* low-density amorphous structure of InGaZnO4 at 5.24 grams per cubic centimetre, O atom (bonded to 1 In and 2 Ga; 3.54 Å from the defect) at interstitial H (charge -1; as a hydroxyl; nearest metals Ga at 2.4 Å, Zn at 2.8 Å, In at 2.9 Å, Ga at 3.0 Å and Ga at 3.2 Å): r²SCAN (remark: not checked against measurements; a learned potential made the glass; it may ionize in a larger cell; metals trap two of the electrons, and in HSE06 such forms are almost never as stable as charge +1; includes a lasting rearrangement of the glass; without the cell's charged background, about 0.2 eV higher per unit of positive charge; with the core hole its sign may differ) initial-state ΔBE(O 1s) vs. the O mean in the defect-free film -0.61 eV, O 1s binding energy shift in the initial-state approximation, relative to the same atom without the defect -0.03 eV